{"formula": "As2Te3 (diarsenic tritelluride)", "sg": "C2/m", "case": "uniaxial [100] strain of +1.6%", "measured": "unstrained As2Te3 (C2/m): electron mass = 0.36 m_e (300 K)", "xc": "PBE+D3(BJ)", "remark": "doubtful: the gap is so narrow that the bands may be inverted", "CBM effective mass [mₑ]": 0.16}
{"formula": "MoNbCN", "sg": "P3m1", "xc": "GGA-PBEsol", "formation enthalpy [eV per atom]": -0.65}
{"formula": "TiAg2Cs2Se4", "sg": "P42/mcm", "case": "cell parameters taken from Cs2Ag2TiS4", "xc": "GGA-PBEsol", "CBM effective mass [mₑ]": 0.80}
{"formula": "Ge2BiSb3S8", "sg": "C222", "xc": "PET-MAD-S 1.6 (machine-learned potential)", "lowest optical phonon frequency at Γ (imaginary shown as negative) [cm^-1]": -198.1}